We ran r2SCAN+U on Sr6Cr2RuO12 in P-1 and found that its magnetic moment at the Cr site is 1.97 Bohr magnetons and its magnetic moment at the Ru site is -1.44 Bohr magnetons.
We ran r2SCAN on SrCuPaS₄ in P2₁/m and found that its volume per atom is 22 Å³/atom.
We ran r2SCAN on Sc₃Ge₂S in Immm and found that its computed VBM–CBM gap is 0.0 eV.
We ran r2SCAN+rVV10 shifted to the HSE06 gap on Sr₂NBr in P6₃/mmc and found that its direct-transition absorption onset at α = 1 × 10⁴ cm⁻¹ is 3.06 eV, its computed E_onset − Eg is 0.09 eV, its direct-transition absorption onset at α = 10 × 10⁴ cm⁻¹ is 3.51 eV, its direct optical absorption coefficient α at λ = 589 nm is 0.00 per μm and its theoretical maximum power conversion efficiency of a 0.5 μm thick solar cell from direct absorption is 3.7 %.